Simulation summary

PBE+rVV10L run on CaCdNi5Zn5 [P3m1] finished: DOS near EF (about ±0.4 eV) = 0.634 states/eV per atom
optB86b-vdW run on TaNbWP₃ [P3m1, #156], Pb dopant on a Ta site, 1 in 4 finished: DOS near EF (about ±0.4 eV) = 0.444 states/eV per atom
PBEsol run on Hf₄Al₂CN [P3̄m1, #164], neutral Hf vacancy (next to 3 N), 32-atom cell finished: DOS near EF (about ±0.4 eV) = 0.346 states/eV per atom
AM05+SOC run on SnGe [R3m] finished: DOS near EF (about ±0.4 eV) = 0.160 states/eV per atom
r²SCAN run on Ta₄CN [P3̄m1, #164], Nb dopant on a Ta site (next to 3 C), 1 in 16 finished: DOS near EF (about ±0.4 eV) = 0.348 states/eV per atom
PBE+D3(BJ) run on ZrMoS₃Te [P3m1, #156], Ta dopant on a Zr site, 1 in 4 finished: DOS near EF (about ±0.4 eV) = 0.476 states/eV per atom
WC run on triiron aluminide [Fm3̄m, #225], Zn dopant on an Al site, 1 in 8 (remark: doubtful: the average over energy may be far from the value at the Fermi level itself, and can even change the other way) finished: DOS near EF (about ±0.4 eV) = 1.076 states/eV per atom, near-EF spin polarization = -16.76 %
PBE run on ordered VAs₀.₅P₀.₅ [Amm2, #38] finished: DOS near EF (about ±0.4 eV) = 0.686 states/eV per atom
PBE run on PbPd₂As₂ [P4/nmm, #129], neutral Pb on the Pd site (5-fold site), 30-atom cell finished: DOS near EF (about ±0.4 eV) = 0.419 states/eV per atom
r²SCAN run on YCoGa₅ [P4/mmm, #123], neutral Y vacancy, 28-atom cell finished: DOS near EF (about ±0.4 eV) = 0.347 states/eV per atom
PW91 run on RbNaTa₄O₁₂ [F4̄3m, #216] finished: DOS near EF (about ±0.4 eV) = 0.549 states/eV per atom
r2SCAN+rVV10 run on Ga3PAsSb [P3m1], neutral Li interstitial, 24-atom cell finished: DOS near EF (about ±0.4 eV) = 0.148 states/eV per atom
PBEsol run on orthorhombic ruthenium diboride, Co dopant on a Ru site, 1 in 16 finished: DOS near EF (about ±0.4 eV) = 0.268 states/eV per atom
SCAN run on ordered Si₀.₅Ge₀.₂₅Sn₀.₂₅ [R3m, #160], under -2.4% of biaxial strain in the (0001) plane finished: DOS near EF (about ±0.4 eV) = 0.107 states/eV per atom
PBEsol run on TiMoSi₂ [Pmn2₁, #31] finished: DOS near EF (about ±0.4 eV) = 0.593 states/eV per atom
PBE run on LaNi2Ge2 [I4/mmm] finished: DOS near EF (about ±0.4 eV) = 0.719 states/eV per atom
r²SCAN run on YV₆Sn₆ [P6/mmm, #191] finished: DOS near EF (about ±0.4 eV) = 0.574 states/eV per atom
PBEsol run on rhombohedral antimony [R3̄m, #166], substitutional In atom, 1 in 32 finished: DOS near EF (about ±0.4 eV) = 0.247 states/eV per atom
LDA run on Fe₃Co₂Ni [P4/mmm, #123], neutral Co on the Ni site, 24-atom cell finished: DOS near EF (about ±0.4 eV) = 1.166 states/eV per atom, near-EF spin polarization = -55.84 %, total spin magnetic moment of the cell = 47.89 μ_B, maximum local spin moment = 2.561 μ_B
PW91 run on Ta3Se4S2, sheet finished: DOS near EF (about ±0.4 eV) = 0.456 states/eV per atom
PBEsol run on cobalt aluminide [R3̄m, #166] finished: DOS near EF (about ±0.4 eV) = 0.902 states/eV per atom, near-EF spin polarization = -31.73 %, maximum local spin moment = 0.693 μ_B
PBEsol run on AgIn₃ [P6₃/mmc, #194], Mn dopant on an Ag site, 1 in 6 finished: DOS near EF (about ±0.4 eV) = 0.467 states/eV per atom, near-EF spin polarization = -12.72 %, total spin magnetic moment of the cell = 3.622 μ_B, maximum local spin moment = 3.650 μ_B
LDA run on HfZr₃TiN₅ [R3m, #160], C dopant on a N site (site 1 of 5), 20% C finished: DOS near EF (about ±0.4 eV) = 0.309 states/eV per atom
r²SCAN run on Ti₃Co₃Ge₂Si [P3, #143], neutral Si on the Ge site (next to 6 Co and 3 Ti), 27-atom cell finished: DOS near EF (about ±0.4 eV) = 0.667 states/eV per atom
PBE run on InGaAsSb [P3m1], Si substituting for Ga, 1 in 9 finished: DOS near EF (about ±0.4 eV) = 0.179 states/eV per atom
TPSS run on Ni₂Al₅ [R3̄m, #166] finished: DOS near EF (about ±0.4 eV) = 0.410 states/eV per atom
PBE run on Ba₂CuO₂Se [P4/mmm, #123] (remark: doubtful) finished: DOS near EF (about ±0.4 eV) = 0.249 states/eV per atom
r2SCAN+SOC run on TiTaC₂ [Pmmn, #59] finished: DOS near EF (about ±0.4 eV) = 0.285 states/eV per atom
r²SCAN run on maslovite (PtBiTe), W dopant on a Bi site, 12.5% W finished: DOS near EF (about ±0.4 eV) = 0.456 states/eV per atom
revPBE run on scandium monosulfide [Immm, #71] finished: DOS near EF (about ±0.4 eV) = 0.512 states/eV per atom
SCAN run on ordered Hf₀.₂₅Zr₀.₇₅N [R3̄m, #166] finished: DOS near EF (about ±0.4 eV) = 0.293 states/eV per atom
PBE run on TaMoCN [P3m1, #156] finished: DOS near EF (about ±0.4 eV) = 0.309 states/eV per atom